crystal & space group & case & functional & remark & ²⁹Si isotropic hf coupling (A$_{xx}$ + A$_{yy}$ + A$_{zz}$)/3 [MHz] & axial component b of the ²⁹Si hyperfine tensor (A∥ = a + 2b) [MHz] \\
\hline
diamond cubic Si & - & hydrogen–gold defect pair (H$_\text{i}$–Au$_\text{Si}$), charge -1, spin 1/2, about C1 symmetry, nucleus: Si with 3 Si at 2.32 to 2.34 Å, 1 H at 2.40 Å and 1 Au at 2.41 Å, 4.08 Å from the atom with the most spin & r2SCAN on HSE06 geometries & rough, as it's sensitive to the k-mesh; the isotropic part lacks core polarization & 25.6 & 1.76 \\
4H-SiC & No. 186 & nitrogen–boron defect pair (NC–BC), 4H polytype, charge +1, spin 1/2, on the hexagonal site of C and the quasi-cubic site of C, about C1 symmetry, nucleus: Si with 3 C at 1.87 to 1.91 Å and 1 B at 1.98 Å, 1.98 Å from the atom with the most spin & HSE & the isotropic part lacks core polarization & 0.61 & -11.7 \\